Calculated properties

Cu13Ti5Se16 (copper titanium selenide) (space group No. 121) | r2SCAN+rVV10 (remark: the magnetic order is undecided) | magnetic moment 0.0 μB per atom